Computed values

Task: estimate the ωB97M-V//ωB97X-D3(BJ) result for gaseous AlH(AsH3) (name: (arsine)hydridoaluminium).
Answer: Al 3p character of the added electron's orbital after structural rearrangement of the anion 70 %, Al 3s character of the added electron's orbital after structural rearrangement of the anion 13 %, H 1s character of the added electron's orbital after structural rearrangement of the anion 8 %, proportion of the rearranged anion's extra-electron orbital not accounted for by shells occupied in the isolated atoms 6 % and root-mean-square (RMS) radius of the attached electron's orbital in the structurally rearranged anion 2.2 Å